At the r2SCAN-D4//PBE0-D3(BJ) level, the gas-phase reaction [Ge(NH2)2]2 → 2 Ge(NH2)2 (remark: not checked against measurements) shows a dissociation enthalpy (T = 298 K) of 79.9 kJ/mol.
According to GGA-PBEsol, polar orthorhombic ZrO₂ (space group 29) with cation-site Sm at 18.8% and compensating O vacancies on 4.69% of the O sublattice (stress-free, one quasi-random Zr26Sm6O61 cell, single domain, axis 1 the long one and 3 along the polarization as counted from fluorite) (remark: not checked against measurements; the polar phase is strongly distorted) has an elastic modulus C44 of 62 GPa, an elastic modulus C55 of 55 GPa and an elastic modulus C66 of 68 GPa.
According to LAK on r2SCAN geometries, an In atom (neighbours O at 2.00, 2.06, 2.11 and 2.23 Å; nearest metal In at 3.28 Å; 2.29 Å from the defect) at an O vacancy (charge +2; the missing O was bonded to 4 In; nearest metals In at 2.1 Å, In at 2.3 Å, In at 2.7 Å, In at 2.9 Å and In at 3.2 Å) in non-crystalline In–Ga–Zn oxide with [In]:[Ga]:[Zn] = 10:1:1 (remark: such values missed their lab check, which had only other elements; a learned potential made the glass) has a C_Q(¹¹⁵In) of -400 MHz and an asymmetry parameter η of the electric field gradient tensor of 0.40.
At the optB88-vdW//rev-vdW-DF2 level, L12 Zr₃Al shows a harmonic formation enthalpy at 298 K of -0.310 eV atom⁻¹.
At the r2SCAN+rVV10 level, the reaction Cl* + H* → HCl(g) (recombinative desorption) at two neighbouring atoms of a step's edge (Si-Cl and Ge-H) on otherwise H-covered Si(001)-2×1 with unrebonded SB steps (4.73 nm² cell) (remark: this method missed its lab check on barriers; a spin crossing wasn't calculated; a state with two lone dangling bonds may have a lower, spin-polarized form; its electronic state is in doubt; no saddle was found) shows an energy barrier of 2.84 eV.
According to r2SCAN + transition-state theory, O vacancy in amorphous Ga–Zn–O with a cation ratio Ga:Zn of 1:2 (156-atom sample no. 6) (remark: a learned potential made the glass; not checked against measurements) has an Ea from an Arrhenius fit of the defect diffusivity over 100–400 °C, charge state +2 of 1.12 eV and a log10 of the diffusion pre-exponential factor D0 in cm²/s, charge state +2, 100 to 400 °C of -1.2.
At the r2SCAN+rVV10 level, the reaction H2O(g) → OH* + H* (dissociative adsorption; OH goes to the Al atom and H to the N atom) at two top atoms that surface each other across a trough (bare Al and bare N) on clean AlN(10-10) (1.23 nm² cell) (remark: this method missed its lab check on barriers; no saddle was found) shows a ΔE‡ (from the start of the path) of 0.00 eV.
At the PBE0-D3(BJ) level, the gas-phase reaction GeH3Et → GeH2Et + H shows a r(Ge-H), leaving ligand, reactant geometry of 1.532 angstrom, a total bond order to the leaving ligand (Wiberg-Mayer analysis) of 0.96, a relaxed force constant (1/compliance constant) of the scissile bond of 264 N/m, a Bader charge of the leaving ligand in the reactant of -0.36 e and a ΔE_elec for dissociation into unrelaxed fragments of 360 kJ/mol.
According to RPBE on r2SCAN geometries, Ni on Cu's site in Cu [Fm-3m] (remark: not checked against measurements) has a heat of solution of Ni from bulk nickel of 0.00 eV.
According to ωB97M-V/SMD//B3LYP-D4, Si–F bond cleavage in Si(OH)₃-F by H2O in aqueous solution (3 further explicit waters, in pure water, associative path) (remark: this method missed its lab check) has a ΔE_elec of the reactant complex vs. separated reactants of -42.4 kJ/mol, an electronic energy change from the isolated reactants to the first TS (silicon–oxygen bond formation and 2 hydrogen transfers) of 7.4 kJ/mol, a relative electronic energy of the adduct intermediate (separated reactants set to zero) of -15.7 kJ/mol, a relative electronic energy of TS2 (Si-F scission, separated reactants as zero) of 16.9 kJ/mol and an electronic energy of the exit-channel complex relative to the separated-reactant asymptote of -15.8 kJ/mol.
According to rev-vdW-DF2 on r2SCAN+rVV10 geometries, one Ti atom on substrate-free monolayer 1H-MoSe₂ with a Mo-centred vacancy complex that includes all six Se neighbours, three from each face (remark: the same calculation in r2SCAN+rVV10 missed its lab check; the empty opening is metastable) has a −ΔE_ads at the most stable site, relative to the free atom of 7.51 eV and an energy of the most strongly bound site measured from the adatom state on the pristine sheet of -5.34 eV.
According to r²SCAN, Ga on Hf's site in HfZrO4 [Pc] (net spin 2 μB at charge +1 and 1 μB at charge 0, in a metastable form at charge 0) (remark: the same atoms are lower as another defect; one charge would lose its carrier to a band; the host itself traps this carrier about as well; this method missed its lab check) has a (+/0) donor level above the valence band of -0.13 eV and a donor ionization energy (+/0) of 4.60 eV.
According to r²SCAN, tetragonal HfO₂ in P42/nmc with Gd at 6.25% and Ce at 3.12% of the cation sites and O vacancies at 1.56% of the O sites for charge neutrality (stress-free, one quasi-random Hf29Gd2CeO63 cell) (remark: not checked against measurements; the tetragonal cell has distorted in this method) has a minimum pseudocubic lattice parameter of 5.115 angstrom, a length of the middle pseudocubic axis of 5.115 angstrom and a pseudocubic long-axis length of 5.204 angstrom.
According to harmonic transition-state theory on RPBE//rev-vdW-DF2, the reaction Al(CH3CH(CH2)CH3)2* + TiCpCl3* → Al(CH3CH(CH2)CH3)2Cl* + TiCpCl2* on Al-terminated γ-TiAl(110) (remark: may include the slab's own magnetism; only an estimate, as no saddle converged) has a log10 k_fwd (s⁻¹ per site, unit coverages) at 200 °C of 1.6, a log10 k_fwd (s⁻¹ per site, unit coverages) at 300 °C of 3.3, a log10 k_fwd (s⁻¹ per site, unit coverages) at 400 °C of 4.5 and a log10 of the reverse reaction rate per site in s⁻¹ at unit coverages and 300 °C of 1.1.
At the r2SCAN+rVV10 level, HfO₂ with the monoclinic P21/c structure, Fe acceptors on 12.5% of the cation sublattice, O-site vacancies (3.12%) providing charge compensation (stress-free, one quasi-random Hf28Fe4O62 cell) shows an orientationally averaged static dielectric constant, clamped cell of 17.7, a smallest principal component of the clamped static dielectric tensor of 15.2, an intermediate principal static κ at fixed strain of 18.1 and an ε_max^S (static, largest principal value) of 20.0.
According to GGA-PBEsol, scandium-doped bulk AlN in the graphite-like hexagonal phase (sheets held planar, 16.7% total doping on a cation basis, alternating doped and undoped sheets) (stress-free, Al40Sc8N48 cell) (remark: not checked against measurements) has a total energy difference with respect to the wurtzite phase of 114.2 meV per formula unit.
According to r2SCAN+rVV10, an isolated slab of 7 cation layers cleaved from bulk Fm-3m fluorite CeO₂ parallel to (100) (bare) (remark: not checked against measurements) has a mean bond length in cation plane 1 from each surface, averaged over both sides of 2.246 angstrom, a mean bond length in cation plane 2 from each surface, averaged over both sides of 2.337 angstrom, a mean bond length in cation plane 3 from each surface, averaged over both sides of 2.347 angstrom and a mean bond length in cation plane 4 from each surface, averaged over both sides of 2.348 angstrom.
According to non-spin-polarized r2SCAN+rVV10//rev-vdW-DF2 in VASP, the reaction SiH3I* → SiH3* + I* on CsCl-type RuSi(110) (remark: the same calculation in rev-vdW-DF2 missed its lab check; these minima needn't be the lowest) has a forward barrier height from the neighbouring reactant-side minimum to the transition state of 0.129 eV and a reverse barrier from the local minimum just after the transition state of 0.385 eV.
According to RPBE//r2SCAN+rVV10, the etch step *OH + *OH → *O + H2O(g) (H2O forming from OH and a neighbouring OH; once the site has reacted with 2 HBr) on bare tetragonal SrTiO3(001), TiO2-ended (1.21 nm² cell) (remark: not checked against measurements; a better way to the gas may need less) has an energy change on desorption of the gaseous product of 0.40 eV.
At the HSE level, an N vacancy in an a-Ta₂O₅ stack contacted on both sides by TiN(001) electrodes (4.2 Å inside the electrode from interface 1, at a site bonded to 6 Ti, 8.6×10¹³ per cm²) (remark: one site in one model; only its sign was checked against measurements) shows a ΔΦe, positive for increasing effective work function of 0.01 eV.
At the rev-vdW-DF2 level, the elementary step CH₃NH₂* + * → CH₃NH* + H* on Ni(111) (remark: not checked against measurements) shows a ΔEr (each adsorbed species calculated separately) of 0.04 eV.
At the ωB97M-V//r2SCAN+rVV10 level, the reaction Mg* + Cl* + H2(g) → MgH* + HCl(g) at a top Mg atom (originally bonded to 5 Cl) on MgCl₂(101̄4) facet (1.56 nm² cell) (remark: not checked against measurements) shows a reaction energy of the ligand's uptake of 2.21 eV.
At the r2SCAN with spin–orbit coupling level, orthorhombic TaNiP [Pnma] (r2SCAN structure, axes b < a < c) shows a ballistic conductance per unit area across the (111) plane of 0.119 ×10¹⁵ S/m².
According to r²SCAN, an O atom (bonded to 2 In and 2 Zn; to 1 In and 2 Zn without the defect; 3.98 Å from the defect) at interstitial H (charge +1; as a hydroxyl; nearest metals In at 2.5 Å, In at 2.6 Å, In at 2.7 Å, In at 2.7 Å and In at 3.0 Å) in non-crystalline In–Ga–Zn oxide with [In]:[Ga]:[Zn] = 5:1:3 (remark: such values missed their lab check; a learned potential made the glass) has a ¹⁷O NMR quadrupolar coupling parameter C_Q of -4.13 MHz and an asymmetry parameter η of the electric field gradient tensor of 0.29.